Compound; Space group; System; Theory; Remark; Result
threefold As with two Ga and one As neighbour, carrying a dangling bond, near the interface of Al2O3 on As-terminated GaAs(001); -; 1.6 Å into the GaAs from interface 2, the lower As-terminated (001) face of GaAs against Al2O3, total charge 0, reaction: As-H → H in one of that atom's back bonds; DFT (r2SCAN); "one path at one site in one model; the bonds that change differ from those named; the reactants have a lower arrangement; not checked against measurements"; energy of the initial state relative to the neutral passivated site alone 0.29 eV
amorphous Ga-Zn mixed oxide with a molar Ga-to-Zn ratio of 5:1; -; O atom (bonded to 2 Ga and 1 Zn at 1.84 to 1.99 Å), pristine structure from quench run 4; DFT (r2SCAN); "such values missed their lab check; a learned potential made the glass"; "¹⁷O NMR quadrupolar coupling parameter C_Q 6.14 MHz; asymmetry parameter η of the electric field gradient tensor 0.37"
HfC (hafnium monocarbide); No. 225; Au diffusion by exchange with a vacancy, on the C sublattice, in a pair with one C vacancy; optB86b-vdW on r²SCAN geometries; the same calculation in r2SCAN missed its lab check; Ea for diffusion at constant cv 3.74 eV
CH3OH on the Ru(10-15) surface at a 2,4-dimethylpentadienyl precoverage of 1.2 nm⁻²; -; 1.69 nm² cell, dmpd: 2,4-dimethylpentadienyl; rev-vdW-DF2; -; "total net Bader charge summed over the adsorbate atoms -0.02 e; change in work function due to adsorption -0.18 eV; ω_max of the adsorbate (harmonic) 3211 cm-1"
hydroxylated monoclinic ZrO2(-111) (bridging OH density 4.5 nm⁻²); -; "band of the Hf-Cl stretch of Cl bonded to Hf (mixed with the antisymmetric Zr-O stretch of O bonded to Hf and two Zr; one mode per cell) at the reacting site after the step O-H* + HfCl4 → O-HfCl3* + HCl, A_cell = 1.3 nm²"; r²SCAN+rVV10; "the product may have lower forms; less sure, as it couples to atoms that were held"; participation of the named motion in the band 47 %
amorphous indium gallium zinc oxide with an atomic ratio of In:Ga:Zn = 5:1:6; -; "O atom (bonded to 3 In; 2.92 Å from the defect) at an O vacancy (charge +2; the missing O was bonded to 3 In and 1 Ga; nearest metals In at 2.4 Å, In at 2.5 Å, Ga at 2.6 Å, In at 2.8 Å and Zn at 3.4 Å)"; HSE06 on r²SCAN geometries; "such values missed their lab check; a learned potential made the glass"; ¹⁷O NMR quadrupolar coupling parameter C_Q 6.40 MHz
O vacancy near the interface of SiO2 on the polar faces of Al0.25Ga0.75N; -; 3.6 Å inside a-SiO2, from interface 1, the metal face (0001) of Al0.25Ga0.75N against SiO2, at a 2-fold Si-coordinated site; HISS; "one site in one model; the same calculation in HSE06 missed its lab check"; "Et − Ev (+2/+1), Al0.25Ga0.75N 2.99 eV; Et − Ev (+1/0), Al0.25Ga0.75N 3.87 eV"
rhombohedral LaAlO3; R-3c; Hf on Al's site next to N on O's site, charge +2, C1 symmetry, further mode above the host's phonon bands: the 3rd highest of 3, largest on an O with 2 Al and 3 La as neighbours; DFT (r2SCAN); -; harmonic wavenumber 798 cm-1
Al(N(CH3)2)3 adsorbed on Al/Ni-terminated NiAl(110) precovered with 2.4 acac per nm²; -; 1.64 nm² cell, acac: acetylacetonate; rev-vdW-DF2; -; "total net Bader charge summed over the adsorbate atoms -0.37 e; change in work function due to adsorption -0.13 eV; ω_max of the adsorbate (harmonic) 3079 cm-1"
bare MgO(100); -; "etch step *MgCl + HCl(g) → *MgCl-Cl + H (on 1 O) (HCl splitting its H-Cl bond; once the site has reacted with 1 HCl), 1.41 nm² cell"; HSE06-D3(BJ)//r²SCAN+rVV10; not checked against measurements; energy of adsorption before reaction (negative = favourable) -0.78 eV
Si40O40N18C10H14 model of amorphous SiOCN with 11 at.% hydrogen; -; reaction Si-O + CH3OH → Si-OCH3 + H-O of one molecule with one Si-O bond, at one 1.68 Å bond picked for a low product, with the attacked Si bonded to 2 O, 1 N and 1 C, and the leaving O to 2 Si at an angle of 153° to the bond; r²SCAN on r²SCAN+rVV10 geometries; "the same calculation in r2SCAN+rVV10 missed its lab check on reaction energies; the glass is a bond-switching model"; E(product) − E(empty glass) − E(free molecule) -0.54 eV
amorphous In-Ga oxide (In:Ga = 1:1); -; O atom (neighbours Ga at 1.86 Å (which has 4 O), In at 2.09 Å (5 O), In at 2.12 Å (6 O)), defect-free, quenched sample 8, 1 eV broadening, energy scale calibrated to ZnO's measured peak; r²SCAN with a full core hole; "not checked against measurements; a learned potential made the glass"; "O K-edge absorption cross section at the 1st of 4 peaks 1.03 Mb; O K-edge absorption cross section at the 2nd of 4 peaks 0.96 Mb; O K-edge XANES peak cross-section (peak 3 of 4) 0.52 Mb; photoabsorption cross-section σ at O K-edge peak 4 of 4 0.35 Mb"
Pt thermal ALD on Pt(111) with Pt(acac)2 as precursor, O2 as first co-reactant and NH3 as second co-reactant; -; doses: 10 Pa for 2 s then 100 Pa for 10 s then 100 Pa for 10 s, with 5 s purges, acac: acetylacetonate; a mean-field microkinetic model on optB88-vdW//rev-vdW-DF2 (worse than guessing on published processes); "this model missed its lab check; the model has no sink for the precursor's carbon, so any that stays limits growth; self-limited growth"; net Pt growth per cycle at 300 °C 5.0 atoms/nm²
O-vacancy defect near the interface between HfO2 and GaN(0001); -; a-HfO2/GaN(000-1) N-face, interface 2, 3.5 Å into the a-HfO2, site bonded to 4 Hf, EF = E_VBM(GaN), O2 molecule reference; hybrid DFT (HSE06); "one site in one model; not checked against measurements"; "formation energy (q = +1) 3.00 eV; formation energy (q = 0) 6.30 eV"
β-gallium(III) oxide; -; Ca substituting for Ga complexed with an O-site vacancy (CaGa–VO), charge 0, spin 1/2, on the O site with 3 Ga at a mean 1.91 Å and the Ga site with 6 O at a mean 2.00 Å, about C1 symmetry, nucleus: O with 3 Ga at 1.85 to 1.97 Å, 1.85 Å from the atom with the most spin; hybrid DFT (HSE06); this charge is never the stable one; "Fermi contact hyperfine coupling a_iso of ¹⁷O -59.8 MHz; A_dip(¹⁷O) (A∥ = A_iso + 2A_dip) -11.2 MHz; ¹⁷O quadrupole coupling constant 6.56 MHz; ηQ 0.11; spin-up minus spin-down electron count in the atom's Voronoi cell 0.070 electrons; spin-up minus spin-down s occupation in the atom's PAW sphere 0.007 electrons"
SiH3CH3 on Si-precovered (8.8 nm⁻²), Si-terminated C54-TiSi2(111); -; lateral cell area: 1.36 nm²; r²SCAN+rVV10//rev-vdW-DF2; the same calculation in rev-vdW-DF2 missed its lab check on clean surfaces; adsorption energy (negative values indicate binding) -0.29 eV
Ta2AlC; No. 194; Hf diffusion by exchange with a vacancy, from substitutional Hf on the Al sublattice plus an Al vacancy, the most stable pair having Hf on an Ta site; optB86b-vdW on r²SCAN geometries; "not checked against measurements; the host rearranges differently round the pair and the lone vacancy"; Eb(solute–vacancy), with Eb > 0 for attraction 0.16 eV
Si3H8* → SiH3SiH2* + SiH3* on Si-terminated CoSi2(111) with 6.3 CH2CHCH2 nm⁻² preadsorbed; -; lateral cell area: 1.12 nm²; RPBE//rev-vdW-DF2; "the surface itself rearranges; the layer rearranges into a higher form than its reference, and a lower one may exist; the search may have missed a lower arrangement of the layer; no saddle, and the path may rise further"; highest energy on the proposed pathway, referenced to products adsorbed on separate slabs 0.50 eV
bare InAs(110); -; "Ti atom (in Cl3Ti; bonded to 3 Cl, and to As of the surface) of the adsorbed product of the step TiCl4 → TiCl3* + Cl*, coverage 0.64 per nm²"; PBEsol ΔSCF on r²SCAN+rVV10 geometries; "not checked against measurements; the product may have lower forms; less sure, as electrons probably drifted into a level that the hole pulls down; less sure for a transition metal in a compound"; EB(Ti 2p3/2) − EB(Ti 2p3/2 of Ti bonded to 4 Cl in gas-phase TiCl4) -3.81 eV
RhSi (rhodium silicide); No. 62; Cr diffusion by exchange with a vacancy, Rh sublattice, paired with V_Rh, lattice parameters b < a < c; DFT (r2SCAN); -; "QTAIM charge of Cr in the ground-state configuration 0.79 e; magnetic moment of Cr in the lowest-energy state 2.84 μ_B; relaxation volume Ω_rel of the lowest-energy state -3.1 Å3; shortest Cr-Si distance in the lowest-energy state 2.44 Å; shortest Cr-Rh distance in the lowest-energy state 2.76 Å"
2H-tungsten diselenide; -; Cl substituting for Se complexed with H in an interstitial position (Cl(Se)–H(i)), 2H polytype, at the measured lattice, charge -1, Cs symmetry, local vibrational mode: the highest of 3; DFT (r2SCAN); -; "harmonic wavenumber 1387 cm-1; harmonic vibrational frequency of the deuterated defect (H → D) 984 cm-1"
product complex of the gas-phase ligand exchange MoO2F2 + Al(N(CH3)2)3 → MoO2(N(CH3)2)F + Al(N(CH3)2)2F; -; calculated as a singlet; ωB97X-D3(BJ); -; "scissile Mo–F bond distance 4.34 Å; Mo–F Mayer BO (bond cleaved in the reaction) 0.00; scissile Al–N bond distance 3.77 Å; Al–N Mayer BO (bond cleaved in the reaction) 0.00; r(Mo–N) for the bond made in the reaction 1.91 Å; Mayer bond order (MBO) of the Mo–N bond created during the reaction 1.07"
GaN (gallium(III) nitride); -; Fe substituting for Ga complexed with In substituting for Ga (FeGa–InGa), charge 0, spin 5/2, about Cs symmetry, nucleus: Ga with 4 N at 1.94 to 1.95 Å, 3.24 Å from the atom with the most spin, mean of 2 alike; r²SCAN on HSE06 geometries; "the isotropic part lacks core polarization; in a test radical the isotropic part was over 25% off the all-electron value"; "⁶⁹Ga isotropic hyperfine coupling 7.41 MHz; axial hyperfine coupling constant b of ⁶⁹Ga (with A∥ = a + 2b) 0.97 MHz"
4H-silicon carbide; -; Pd substituting for C (PdC), 4H structure, h site of the C sublattice, 1e20 uncharged defects per cm³, mean over all directions; HSE06 (partly with r²SCAN force constants) + T-matrix and Boltzmann transport; "the same calculation in r2SCAN missed its lab check; from a small supercell, whose images affect the defect strongly"; "κL (300 K, defect mass perturbation only) 173 W/(m·K); lattice thermal conductivity at room temperature with defect scattering from force-constant changes only 223 W/(m·K)"